{"compound": "transition state in the aqueous cleavage of the Ge-Si bond of GeH(SiH3)2-SiH3 (a cluster model of SiGe) by water", "system": "3 further explicit waters, in pure water, direct path with no adduct; at this point: Ge-O forms, Ge-Si breaks and 4 H transfers", "method": "ωB97M-V/SMD//B3LYP-D4", "Wiberg bond index of the Ge–Si bond to the leaving group": 0.14, "net atomic charge of the germanium centre from intrinsic atomic orbitals [e]": 0.42, "IAO charge on the leaving Si [e]": -0.21, "WBI of the forming Ge–O bond": 0.62}
{"compound": "zinc-blende SiGe", "space_group": "F-43m", "system": "N on Si's site, an ordered alloy, charge +1, Td symmetry", "method": "PBEsol at r2SCAN's lattice", "average N–Ge bond length (4 bonds of the defect N, 64-site supercell, single k-point) [Å]": 2.128}
{"compound": "diamond cubic elemental silicon", "system": "nearest-neighbor V_Si–S_Si pair, charge -1, spin 1/2, about Cs symmetry, nucleus: Si with 3 Si at 2.36 to 2.43 Å, with the most spin, mean of 2 alike", "method": "r2SCAN on HSE06 geometries", "remark": "sensitive to the k-mesh", "spin-up minus spin-down electron count in the atom's Voronoi cell [electrons]": 0.239}
{"compound": "wurtzite ZnO alloyed with Be at 8.33% of the cation sites", "system": "cell and ions relaxed to zero stress, single Zn₄₄Be₄O₄₈ SQS cell", "method": "HSE06 hybrid DFT", "remark": "not checked against measurements", "√(C33^D/ρ) [km/s]": 6.63}
{"compound": "free-standing (110) film of 8 cation layers cut from zinc blende (F-43m) ZnO", "system": "indices defined for lattice constants 4.5, 4.5, 4.5 Å, nothing adsorbed", "method": "r2SCAN on r2SCAN+rVV10 geometries", "remark": "not checked against measurements", "γ_surf (mean of both faces) [J m-2]": 1.16, "total energy minus that of bulk wurtzite (B4, P63mc) [meV per cation]": 281.1, "energy of the crystal that it was cut from relative to the bulk wurtzite (P63mc) phase [meV per cation]": 17.6, "unsigned vacuum potential jump ΔV_vac between opposite faces [eV]": 0.00}
{"compound": "bare Cu(111)", "system": "reaction H2 → H* + H*, 0.88 nm² cell, gas at 10 Pa", "method": "transition-state theory on rev-vdW-DF2//r2SCAN+rVV10", "remark": "r2SCAN+rVV10 missed its lab check on barriers", "Arrhenius activation energy for reaction from the adsorbed state (250 °C) [eV]": 0.47, "log10 of the forward rate constant from the adsorbed state (s⁻¹) at 250 °C": 5.1, "log10 of the backward rate constant (s⁻¹) at 250 °C": 5.4, "log10 of the reaction probability per surface collision at 250 °C": -6.8}
{"compound": "gas-phase dissociative electron attachment e⁻ + BMe2(SMe) → BMe2⁻ + SMe", "method": "CCSD(T)//ωB97X-D3(BJ)", "remark": "not checked against measurements", "thermochemical reaction threshold ΔE(0 K) [eV]": 4.42}
{"compound": "gas-phase ion-pair formation e⁻ + Nb(NtBu)Br2 → Nb(NtBu)Br⁺ + Br⁻ + e⁻", "method": "ωB97M-V//ωB97X-D3(BJ)", "remark": "not checked against measurements", "thermochemical reaction threshold ΔE(0 K) [eV]": 7.78}
{"compound": "ionization of [Ru(OH)(H₂O)₅]²⁺ in water to H⁺ and the conjugate base [Ru(OH)₂(H₂O)₄]⁺", "method": "PBE0-D3(BJ)/SMD//B3LYP-D4 with no outer waters and a literature proton hydration energy", "remark": "the same calculation in ωB97M-V/SMD missed its lab check; the method's mean absolute error on like measurements is 4.1 log units", "acidity constant pK_a at 25 °C": 0.7}
{"compound": "amorphous SiO₂ with 4.1 OH/nm²", "system": "band of the bend of OH bonded to Si (mixed with the Si-O stretch of OH bonded to Si; the 3rd highest in wavenumber of 3 such; 2 modes per cell) at the reacting site after the step O-H* + SiMe3Cl → O-SiMe3* + HCl, cell area 1.5 nm²", "method": "r2SCAN+rVV10", "remark": "one small patch, and a learned potential made the glass; the product may have lower forms", "proportion of the band due to the named motion [%]": 39}
{"compound": "amorphous InGaZnO₄", "system": "O atom (bonded to 2 In and 1 Ga; 3.62 Å from the defect) at interstitial H (charge +1; as a hydroxyl; nearest metals Zn at 2.4 Å, Zn at 2.5 Å, Zn at 2.6 Å, In at 2.7 Å and Zn at 2.9 Å)", "method": "HSE06 on r2SCAN geometries", "remark": "such values missed their lab check; a learned potential made the glass; includes a lasting rearrangement of the glass", "nuclear quadrupole coupling constant C_Q of ¹⁷O [MHz]": -4.87}
{"compound": "polar orthorhombic (Pca21) ZrO2 with Co on 3.12% of the cation sites and compensating vacancies on 1.56% of the O sites", "system": "stress-free, one quasi-random Zr31CoO63 cell, single domain, axis 1 the long one and 3 along the polarization as counted from fluorite", "method": "DFT (PBEsol)", "remark": "not checked against measurements", "e33 piezoelectric coefficient [C/m²]": -1.48, "e31 piezoelectric coefficient [C/m²]": -1.51, "e32 piezoelectric coefficient [C/m²]": -1.84, "e15 piezoelectric coefficient [C/m²]": -0.24, "e24 piezoelectric coefficient [C/m²]": 0.73}
{"compound": "zinc-blende boron monoarsenide", "system": "Znᵢ, q = +2, defect density 1×10²⁰ cm⁻³, without phonon-carrier scattering", "method": "HSE06 (partly with r2SCAN force constants) + T-matrix and Boltzmann transport", "remark": "the same calculation in r2SCAN missed its lab check on dopants that give free carriers", "decrease in the lattice contribution to the thermal conductivity at 300 K [%]": 92, "thermal resistivity increment ΔW (300 K) [m K/kW]": 6.7}
{"compound": "Mo_Rh in the outermost atomic layer of Rh(100)", "method": "BEEF-vdW on rescaled rev-vdW-DF2 geometries", "remark": "the same calculation in rev-vdW-DF2 missed its lab check on pure metals", "energy to replace one rhodium atom with molybdenum using the elemental solids as reservoirs [eV]": -0.12, "energy of the impurity at this site relative to the same kind of site 3.7 Å deep (negative means more stable here) [eV]": 0.65}
{"compound": "a bilayer of MoSSe (S-Mo-Se from the bottom) on WSe2 in AbA BaB stacking", "system": "sites lettered from the bottom, anions in capitals, strained to a common lattice", "method": "optB86b-vdW", "remark": "not checked against measurements; sensitive to the choice of valence shells", "vertical distance between the nearest atomic planes of adjacent layers [Å]": 3.105}
{"compound": "amorphous Al2O3 with 7.2 OH per nm²", "system": "reaction O-[C3H9Si]* + GaCl3 → O-GaCl2* + [C3H9Si]Cl at a full inhibitor layer of (dimethylamino)trimethylsilane (bound by SiMe3(NMe2) + H* → SiC3H9* + C2H7N; 2.7 per nm²), 1.11 nm² cell, gas at 10 Pa", "method": "transition-state theory on ωB97M-V//r2SCAN+rVV10", "remark": "not checked against measurements; one patch of a glass that a learned potential made; the slab has a lower form; with estimated vibrations", "log10 of the net rate per site in s⁻¹ at 150 °C, ignoring competing reactions": -6.6, "log10 of the net rate per site in s⁻¹ at 250 °C, ignoring competing reactions": -3.0, "log10 of the net rate per site in s⁻¹ at 350 °C, ignoring competing reactions": -2.3}
{"compound": "clean c-TaN(100) substrate, distorted, after B₂H₆ adsorption", "system": "coverage 0.65 per nm², reacted: 1 of its B on 1 N and 1 Ta, 2 of its H on 1 Ta, 1 of its B on 1 Ta, rearranged, and in the adsorbate 1 B-H bond opened", "method": "r2SCAN+rVV10", "remark": "this method missed its lab check; the thin slab distorts; the surface is metastable, as it has a lower form; other products may be lower", "E_ads for reactive adsorption from the gas phase (negative if exothermic) [eV]": -1.91}
{"compound": "the reaction IrCp(CO)2* + H* → Ir(CO)2* + CpH* on Si-terminated IrSi(011) (axes b < a < c)", "method": "optB88-vdW//rev-vdW-DF2", "remark": "this method puts whole depositions too far uphill", "surface reaction energy ΔE, each adsorbate in its own cell [eV]": -1.51}
{"compound": "gaseous SiCl2", "method": "PBE0-D3(BJ)", "d_Si-Cl (central atom-ligand bond) [Å]": 2.078, "central Si atomic charge from intrinsic atomic orbitals [e]": 0.58, "q(Si) of the central atom from Bader analysis [e]": 1.50}
{"compound": "an O vacancy near the interface of amorphous HfO2 on amorphous InGa3Zn2O8", "system": "0.2 Å into the amorphous HfO2 from interface 1, total charge 0, reaction: the O vacancy + H2 → 2 H on its cations", "method": "r2SCAN+rVV10", "remark": "one path at one site in one model; not checked against measurements", "apparent activation energy relative to the separated neutral site and gas-phase H₂ [eV]": 1.14}
{"compound": "bare, unpassivated (100) TiN", "system": "surface Ti atom (bonded to 5 N, and to C of the adsorbate; 0.1 Å below the adsorbate-free surface's top heavy atom) beside intact adsorbed GaEt3, adsorbed at an areal density of 0.86/nm²", "method": "r2SCAN ΔSCF on r2SCAN+rVV10 geometries", "remark": "its lab check passed, but had no case like this; its calibration, in a metal, may not carry over", "Ti 2p3/2 core-electron binding energy (CEBE) from EF on a scale anchored to one measured line [eV]": 454.80}
{"compound": "CCCC_ads → CCC_ads + C_ads on Ni₂Si(100) (δ phase, Ni surface termination, Miller indices for b < a < c)", "method": "r2SCAN+rVV10//rev-vdW-DF2", "remark": "not checked against measurements", "surface reaction energy ΔE, each adsorbate in its own cell [eV]": 0.80}
{"compound": "6-atom Mo cluster on bare C54-TiSi2(001)", "system": "lowest-energy structure lying parallel to the surface", "method": "r2SCAN+rVV10", "remark": "the program warned about an electronic state; the thin slab distorts; the surface is metastable, as it has a lower form", "d_min(Mo-Mo) in the cluster [Å]": 2.37, "d_min to surface Si [Å]": 2.41, "sum of the Bader charges of the cluster atoms [e]": -0.67, "cluster-projected net spin moment, Hirshfeld scheme [Bohr magnetons]": 0.1, "energy to detach the cluster from the support with its shape held frozen (positive if bound) [eV]": 16.22}
{"compound": "the Σ41 (338)[1-10] symmetric tilt grain boundary in bcc Nb", "method": "r2SCAN meta-GGA", "remark": "not checked against measurements; may depend on the cell's size", "W_sep (to plain, relaxed crystal faces) [J m-2]": 4.17}